{"formula": "clean Si(100)-p(2×2) (buckled dimers) + 6.8 HBr/nm²", "case": "recoil ejection of SiBr3(SiH) from the surface, T = 0 K, supercell area 1.18 nm², one trajectory following a 7.341 eV outward normal recoil of the whole SiBr₃(SiH) species, with its Si atom 3.10 Å deeper than the topmost atom and 2 Si–Si bonds to the surface", "xc": "r2SCAN molecular dynamics", "magnetisation integrated within the SiBr₃(SiH) group's atomic spheres at t = 453.15 fs [μ_B]": 0.00, "magnetisation integrated within the SiBr₃(SiH) group's atomic spheres at t = 614.63 fs [μ_B]": 0.00}